With r²SCAN+rVV10, we obtain for Bi substituting for Ge in GeO2 (Ima2) (1 in 12) a total magnetization of the cell of 1 μ_B and a maximum atom-resolved spin moment of 0.345 μ_B.